Computed values

tetragonal AlPt₃ [P4/mbm], Nb substitutional on Pt (site 3 of 3), 1-in-24 replacement by r2SCAN+rVV10 → substitutional energy -0.9 eV
Au₅YMg₄ [P4/mmm], Cd substitutional on Mg (next to 8 Au and 6 Mg), 1-in-16 replacement by PET-OMat-S (machine-learned potential) → substitutional energy 0.8 eV
AlPd₇Ge₂ [I4/mmm], Ga substitutional on Ge, 1-in-6 replacement by r2SCAN meta-GGA → substitutional energy -0.2 eV
SrPtGa3 [C2/c], Si substituting for Ga (5-fold site), 1 in 18 by DFT-LDA (remark: doubtful: it includes the strain energy of another functional's geometry) → substitutional energy -0.2 eV
BaZrO3 [I4/mcm], Sr substituting for Ba, 1 in 8 by r2SCAN meta-GGA → substitutional energy 0.2 eV
Ga₃Ag₈Ba₃ [P1̄], Ca substitutional on Ba (17-fold site), 1-in-6 replacement by r2SCAN meta-GGA → substitutional energy -0.2 eV
SnSr₂O₄ [P4₂/ncm], S substitutional on O (site 1 of 3), 1-in-16 replacement by r2SCAN meta-GGA → substitutional energy 4.0 eV
SiC₂N₄ [Pn3̄m], Ir substitutional on Si, 1-in-8 replacement by DFT (PBEsol) → substitutional energy 8.1 eV
Al₃Ga₅As₂Sb₆ [Pm], Ge substitutional on As (next to 2 Al and 2 Ga), 1-in-4 replacement by r2SCAN+D3(BJ) (remark: doubtful: it includes the strain energy of another functional's geometry) → substitutional energy 1.2 eV
B20 AlPd, Ag substitutional on Pd, 1-in-16 replacement by DFT (PBEsol) (remark: doubtful) → substitutional energy 1.3 eV
damiaoite (In₂Pt), Mn substitutional on Pt, 1-in-8 replacement by DFT-LDA (remark: doubtful: it includes the strain energy of another functional's geometry) → substitutional energy 2.9 eV
RuBi₂CaO₆ [R3], Cd substitutional on Bi (site 1 of 2), 1-in-6 replacement by MACE-MPA-0 (machine-learned potential) → substitutional energy 0.2 eV
HgAg₂GeSTe₃ [Cm], As substitutional on S, 1-in-4 replacement by DFT (PBEsol) → substitutional energy 1.0 eV
CuAlTe2 [I-42d], Pd substituting for Al, 1 in 8 by DFT (PBEsol) (remark: doubtful) → substitutional energy 1.2 eV
NbInO₄ [P2/c], Ge substitutional on Nb, 1-in-4 replacement by OFR2 (remark: doubtful: it includes the strain energy of another functional's geometry) → substitutional energy 6.3 eV
NbTiC [R3m], P substitutional on C (site 2 of 2), 1-in-8 replacement by DFT-LDA (remark: doubtful: it includes the strain energy of another functional's geometry) → substitutional energy 0.8 eV